Simulation summary

| crystal | case | theory | remark | result |
|---|---|---|---|---|
| elementary step Ir(acac)(CO)₂* → Ir(CH₃C(O)CC(CH₃)O)(CO)₂* + H* on C₂H₅-precovered Ir(111) (5.0 C₂H₅/nm²) | 1.61 nm² cell, acac: acetylacetonate | harmonic transition-state theory on RPBE//rev-vdW-DF2 | the barrier may be too low, as DFT didn't follow the whole path; DFT didn't follow the whole path; may be too fast, as any rise to the separated fragments isn't counted; the reactant is unbound in this method, so this means little | log₁₀ of the forward rate constant kf (s⁻¹) at 200 °C -4.0; log₁₀ of the forward rate constant kf (s⁻¹) at 300 °C -0.8; log₁₀ of the forward rate constant kf (s⁻¹) at 400 °C 1.5 |
| adsorbed SiHCl₃ → adsorbed SiCl₃ + adsorbed H on Ni/Si-terminated NiSi(111) bearing 1.9 acac ligands per nm² | 1.54 nm² cell, acac: acetylacetonate | harmonic transition-state theory on RPBE//rev-vdW-DF2 | may be too fast, as any rise to the separated fragments isn't counted; the reactant is unbound in this method, so this means little | log₁₀ of the forward rate constant kf (s⁻¹) at 200 °C 2.4; log₁₀ of the forward rate constant kf (s⁻¹) at 300 °C 4.0; log₁₀ of the forward rate constant kf (s⁻¹) at 400 °C 5.2 |
| reaction Ru(C6H6)(chd)* → Ru(chd)* + C6H6* on Al-terminated RuAl(100) precovered with 14.9 Al per nm² | 1.61 nm² cell, chd: 1,3-cyclohexadiene | harmonic transition-state theory on rev-vdW-DF2 | this method missed its lab check on clean surfaces' barriers; the barrier may be too high, as the path starts above the reactants' lowest state; the layer is metastable; DFT didn't follow the whole path; may be too fast, as any rise to the separated fragments isn't counted | log₁₀ of the forward rate constant kf (s⁻¹) at 200 °C -4.7; log₁₀ of the forward rate constant kf (s⁻¹) at 300 °C -1.9; log₁₀ of the forward rate constant kf (s⁻¹) at 400 °C 0.1; log10 of the probability of reaction per surface impingement from the gas at 300 °C -12.2 |
| reaction Ti(N(CH3)2)4* → Ti(N(CH3)2)3* + N(CH3)2* on Si-terminated C54-TiSi2(111) precovered with 7.7 CH3 per nm² | slab area 1.82 × 10⁻¹⁴ cm² per cell | harmonic transition-state theory on r2SCAN+rVV10//rev-vdW-DF2 | the same calculation in rev-vdW-DF2 missed its lab check on clean surfaces' barriers; the surface itself rearranges; the barrier may be too high, as the path starts above the reactants' lowest state; the layer rearranges into a higher form than its reference, and a lower one may exist; may be too fast, as any rise to the separated fragments isn't counted | log₁₀ of the forward rate constant kf (s⁻¹) at 200 °C -15.4; log₁₀ of the forward rate constant kf (s⁻¹) at 300 °C -11.0; log₁₀ of the forward rate constant kf (s⁻¹) at 400 °C -7.9 |
| the reaction AlI3* → AlI2* + I* on Al/Rh-terminated RhAl(110) | - | harmonic transition-state theory on optB88-vdW//rev-vdW-DF2 | the same calculation in rev-vdW-DF2 missed its lab check on barriers; it probably has a faster way to split; no saddle, as the path falls straight to the products | log₁₀ of the forward rate constant kf (s⁻¹) at 200 °C 12.5; log₁₀ of the forward rate constant kf (s⁻¹) at 300 °C 12.4 |
| the reaction HCHO* → CH2* + O* on Rh(111) precovered with 11.9 F per nm² | 1.01 nm² cell | harmonic transition-state theory on r2SCAN+rVV10//rev-vdW-DF2 | the same calculation in rev-vdW-DF2 missed its lab check on clean surfaces' barriers; the barrier may be too high, as the path starts above the reactants' lowest state; the layer rearranges into a higher form than its reference, and a lower one may exist; the slab's lower magnetic state isn't used | log₁₀ of the forward rate constant kf (s⁻¹) at 200 °C -18.4; log₁₀ of the forward rate constant kf (s⁻¹) at 300 °C -13.1; log₁₀ of the forward rate constant kf (s⁻¹) at 400 °C -9.3; log10(k_rev/s⁻¹) at 300 °C, per site at unit coverages -2.2; log10 of the reactive sticking probability at 300 °C, assuming no blocking by the layer -18.0 |
| reaction Rh(CH2CHCH2)(CO)2* → Rh(CH2CHCH2)(CO)* + CO* on Si-terminated MnP-type RhSi(011) (axes b < a < c) precovered with 7.6 Cl per nm² | slab area 1.58 × 10⁻¹⁴ cm² per cell | harmonic transition-state theory on RPBE//rev-vdW-DF2 | the layer rearranges into a higher form than its reference, and a lower one may exist; may be too fast, as any rise to the separated fragments isn't counted; the reactant is unbound in this method, so this means little | log₁₀ of the forward rate constant kf (s⁻¹) at 200 °C 13.0; log₁₀ of the forward rate constant kf (s⁻¹) at 300 °C 13.1; log₁₀ of the forward rate constant kf (s⁻¹) at 400 °C 13.1 |
| reaction Ru(Me-amd)2(CO)2* + H* → Ru(Me-amd)(CO)2* + HMe-amd* on Ru/Si-terminated CsCl-type RuSi(110) | HMe-amd: N,N'-dimethylacetamidine, Me-amd: N,N'-dimethylacetamidinate | harmonic transition-state theory on rev-vdW-DF2 | this method missed its lab check on barriers; the saddle is only one stage's, and another may be higher; the barrier may be far too high, as the path may not begin at the reactant's lowest pose; DFT didn't follow the whole path | log10(kf/s⁻¹) at 300 °C, per site at unit coverages 8.7; log10(kf/s⁻¹) at 400 °C, per site at unit coverages 9.5 |
| the reaction SiH3Cl* → SiH3* + Cl* on Si-terminated PtSi(011) (axes b < a < c) precovered with 3.8 CH2CHCH2 per nm² | 1.58 nm² cell | harmonic transition-state theory on r2SCAN+rVV10//rev-vdW-DF2 | the same calculation in rev-vdW-DF2 missed its lab check on clean surfaces' barriers; the barrier may be too high, as the path starts above the reactants' lowest state | log₁₀ of the forward rate constant kf (s⁻¹) at 200 °C -1.5; log₁₀ of the forward rate constant kf (s⁻¹) at 300 °C 0.7; log₁₀ of the forward rate constant kf (s⁻¹) at 400 °C 2.3; log10(k_rev/s⁻¹) at 300 °C, per site at unit coverages -4.4; log10 of the reactive sticking probability at 300 °C, assuming no blocking by the layer -11.3 |
| reaction Si2Cl6* → 2 SiCl3* on Ni-terminated δ-Ni2Si(100) (axes b < a < c) precovered with 13.4 Si per nm² | slab area 1.05 × 10⁻¹⁴ cm² per cell | harmonic transition-state theory on RPBE//rev-vdW-DF2 | a lower path, on which other bonds change too, may exist; only an estimate, as no saddle converged; the reactant is unbound in this method, so this means little | log₁₀ of the forward rate constant kf (s⁻¹) at 200 °C -3.0; log₁₀ of the forward rate constant kf (s⁻¹) at 300 °C -0.3; log₁₀ of the forward rate constant kf (s⁻¹) at 400 °C 1.6 |
| the reaction HCOOH* → HCOO* + H* on Mo(110) precovered with 1.8 CH2CHCHCH2 per nm² | 1.12 nm² cell | harmonic transition-state theory on RPBE//rev-vdW-DF2 | the layer has a lower arrangement that the search missed | log₁₀ of the forward rate constant kf (s⁻¹) at 200 °C 9.0; log₁₀ of the forward rate constant kf (s⁻¹) at 300 °C 9.7; log₁₀ of the forward rate constant kf (s⁻¹) at 400 °C 10.2; log10(k_rev/s⁻¹) at 300 °C, per site at unit coverages -2.3 |
| reaction Ru(C2H5)Cp(CO)2* → Ru(C2H5)(CO)2* + (Cp)* on Ru(0001) precovered with 3.8 NH per nm² | slab area 1.59 × 10⁻¹⁴ cm² per cell | harmonic transition-state theory on r2SCAN+rVV10//rev-vdW-DF2 | the same calculation in rev-vdW-DF2 missed its lab check on clean surfaces' barriers; DFT didn't follow the whole path; may be too fast, as any rise to the separated fragments isn't counted | log₁₀ of the forward rate constant kf (s⁻¹) at 200 °C 7.0; log₁₀ of the forward rate constant kf (s⁻¹) at 300 °C 8.0; log₁₀ of the forward rate constant kf (s⁻¹) at 400 °C 8.8; log10 of the reactive sticking probability at 300 °C, assuming no blocking by the layer 0.0 |
| TaBr* → Ta* + Br* elementary step on the (10-12) facet of TaSi₂ (Si termination, 3.9 Cl/nm² precoverage) | slab area 1.53 × 10⁻¹⁴ cm² per cell | harmonic transition-state theory on optB88-vdW//rev-vdW-DF2 | the same calculation in rev-vdW-DF2 missed its lab check on clean surfaces' barriers; the layer rearranges into a higher form than its reference, and a lower one may exist; only an estimate, as no saddle converged | log₁₀ of the forward rate constant kf (s⁻¹) at 200 °C -7.5; log₁₀ of the forward rate constant kf (s⁻¹) at 300 °C -4.1; log₁₀ of the forward rate constant kf (s⁻¹) at 400 °C -1.7 |
| reaction Hf(cyclo[CCHCHCHCH])CpCl* → Hf(cyclo[CCHCHCHCH])Cl* + (Cp)* on Hf/N-terminated HfN(100) | - | harmonic transition-state theory on rev-vdW-DF2 | this method missed its lab check on barriers | log₁₀ of the forward rate constant kf (s⁻¹) at 200 °C 1.0; log₁₀ of the forward rate constant kf (s⁻¹) at 300 °C 3.0; log₁₀ of the forward rate constant kf (s⁻¹) at 400 °C 4.5; log10(k_rev/s⁻¹) at 300 °C, per site at unit coverages 4.4 |
| the reaction CoCl2* → CoCl* + Cl* on Al/Co-terminated CoAl(110) precovered with 14.3 Al per nm² | 0.91 nm² cell | harmonic transition-state theory on r2SCAN+rVV10//rev-vdW-DF2 | the same calculation in rev-vdW-DF2 missed its lab check on clean surfaces' barriers; an adsorbed state may be short-lived; it may split as it lands; the slab's lower magnetic state isn't used; may be off by tenths of an eV, from the treatment of spin | log₁₀ of the forward rate constant kf (s⁻¹) at 200 °C 7.7; log₁₀ of the forward rate constant kf (s⁻¹) at 300 °C 8.6; log₁₀ of the forward rate constant kf (s⁻¹) at 400 °C 9.2 |
| surface reaction cyclo[CH(SiCl₃)CHCHCHCH]* → cyclo[CH(SiCl₂)CHCHCHCH]* + Cl* over the Si-terminated (110) plane of Mo₅Si₃ | - | harmonic transition-state theory on optB88-vdW//rev-vdW-DF2 | the same calculation in rev-vdW-DF2 missed its lab check on barriers | log₁₀ of the forward rate constant kf (s⁻¹) at 200 °C 3.3; log₁₀ of the forward rate constant kf (s⁻¹) at 300 °C 5.0; log₁₀ of the forward rate constant kf (s⁻¹) at 400 °C 6.2; log10(k_rev/s⁻¹) at 300 °C, per site at unit coverages -6.0; log10 of the probability of reaction per surface impingement from the gas at 300 °C -0.4 |
| reaction Cu(hfac)(cod)* → Cu(cyclo[CH2CH2CHCHCH2CHCHCH])(hfac)* + H* on Al-terminated θ-CuAl2(001) precovered with 1.6 hfac per nm² | 1.83 nm² cell, cod: 1,5-cyclooctadiene, hfac: hexafluoroacetylacetonate | harmonic transition-state theory on r2SCAN+rVV10//rev-vdW-DF2 | the same calculation in rev-vdW-DF2 missed its lab check on clean surfaces' barriers; the surface itself rearranges; the layer rearranges into a higher form than its reference, and a lower one may exist; an adsorbed state may be short-lived; it may split as it lands; the barrier may be far too high, as the path may not begin at the reactant's lowest pose; the barrier may be too low, as DFT didn't follow the whole path; may be too fast, as any rise to the separated fragments isn't counted | log₁₀ of the forward rate constant kf (s⁻¹) at 200 °C -7.4; log₁₀ of the forward rate constant kf (s⁻¹) at 300 °C -3.7; log₁₀ of the forward rate constant kf (s⁻¹) at 400 °C -1.1 |
| bond-breaking step that turns adsorbed TiI₂ into adsorbed TiI plus iodine adatom on Si/Ti-terminated Ti₅Si₃(0001) | - | harmonic transition-state theory on RPBE//rev-vdW-DF2 | - | log₁₀ of the forward rate constant kf (s⁻¹) at 200 °C 11.4; log₁₀ of the forward rate constant kf (s⁻¹) at 300 °C 11.6; log₁₀ of the forward rate constant kf (s⁻¹) at 400 °C 11.7 |
| Ni(CH₂CHCH₂)₂* decomposition to Ni(CH₂CHCH₂)(CH₂CHCH)* + H* over Al/Ni-terminated NiAl(110) with 22.4 atoms/nm² of predeposited nickel | slab area 0.94 × 10⁻¹⁴ cm² per cell | harmonic transition-state theory on r2SCAN+rVV10//rev-vdW-DF2 | the same calculation in rev-vdW-DF2 missed its lab check on clean surfaces' barriers; the surface itself rearranges; may include the slab's own magnetism; the layer rearranges into a higher form than its reference, and a lower one may exist; an adsorbed state may be short-lived; may be too fast, as any rise to the separated fragments isn't counted | log₁₀ of the forward rate constant kf (s⁻¹) at 200 °C 2.4; log₁₀ of the forward rate constant kf (s⁻¹) at 300 °C 4.1; log₁₀ of the forward rate constant kf (s⁻¹) at 400 °C 5.2 |
| the reaction CF2C(O)CHC(CF3)O* → CF3C(O)CHC(CF)O* + F* on Al/Cu-terminated η2-CuAl(001) (axes b < c < a) | - | harmonic transition-state theory on r2SCAN+rVV10//rev-vdW-DF2 | the same calculation in rev-vdW-DF2 missed its lab check on barriers; no saddle, as the path falls straight to the products | log₁₀ of the forward rate constant kf (s⁻¹) at 200 °C 12.0; log₁₀ of the forward rate constant kf (s⁻¹) at 300 °C 12.1; log₁₀ of the forward rate constant kf (s⁻¹) at 400 °C 12.2; log10(k_rev/s⁻¹) at 300 °C, per site at unit coverages -3.8 |
| step SiH₃CH₃* → SiH₂CH₃* + H* on EtCp-precovered CoSi(100) (Co/Si termination, 1.9 EtCp nm⁻²) | slab area 1.56 × 10⁻¹⁴ cm² per cell | harmonic transition-state theory on RPBE//rev-vdW-DF2 | it may split as it lands | log₁₀ of the forward rate constant kf (s⁻¹) at 200 °C 11.5; log₁₀ of the forward rate constant kf (s⁻¹) at 300 °C 11.7; log₁₀ of the forward rate constant kf (s⁻¹) at 400 °C 11.9 |
| Ta(CH₃)₃Cl₂(ads) → Ta(CH₃)₃Cl(ads) + Cl(ads) on Al₃Ta(110) (Al termination, H precoverage 17.2 nm⁻²) | slab area 1.4 × 10⁻¹⁴ cm² per cell | harmonic transition-state theory on rev-vdW-DF2 | this method missed its lab check on clean surfaces' barriers; the surface itself rearranges; the layer rearranges into a higher form than its reference, and a lower one may exist; the barrier may be too high, as the path starts above the reactants' lowest state; the search may have missed a lower arrangement of the layer; may include a further rebuilding of the surface; may be too fast, as any rise to the separated fragments isn't counted | log₁₀ of the forward rate constant kf (s⁻¹) at 200 °C 4.7; log₁₀ of the forward rate constant kf (s⁻¹) at 300 °C 6.2; log₁₀ of the forward rate constant kf (s⁻¹) at 400 °C 7.2 |
| reaction Sc(Me-amd)3* → Sc(Me-amd)2* + Me-amd* on Al/Sc-terminated Al3Sc(111) precovered with 6.9 H per nm² | 2.03 nm² cell, Me-amd: N,N'-dimethylacetamidinate | harmonic transition-state theory on optB88-vdW//rev-vdW-DF2 | the same calculation in rev-vdW-DF2 missed its lab check on clean surfaces' barriers; the layer rearranges into a higher form than its reference, and a lower one may exist; the search may have missed a lower arrangement of the layer; may be too fast, as any rise to the separated fragments isn't counted | log₁₀ of the forward rate constant kf (s⁻¹) at 200 °C 9.7; log₁₀ of the forward rate constant kf (s⁻¹) at 300 °C 10.3; log₁₀ of the forward rate constant kf (s⁻¹) at 400 °C 10.7; log10 of the reactive sticking probability at 300 °C, assuming no blocking by the layer 0.0 |
| dissociation of adsorbed Si₃H₈ into SiH₃SiH₂SiH₂* and H* on Si-terminated MoSi₂(112) (tetragonal phase) bearing 1.8 C₆H₆ per nm² | slab area 1.65 × 10⁻¹⁴ cm² per cell | harmonic transition-state theory on rev-vdW-DF2 | this method missed its lab check on clean surfaces' barriers | log₁₀ of the forward rate constant kf (s⁻¹) at 200 °C 4.4; log₁₀ of the forward rate constant kf (s⁻¹) at 300 °C 5.6; log₁₀ of the forward rate constant kf (s⁻¹) at 400 °C 6.5 |